Computed values

crystal & symmetry & method & volume [Å³ per atom] \\
\hline
Sr$_3$Ce$_2$HfP$_6$ & #12 & r2SCAN+rVV10 & 25.1 \\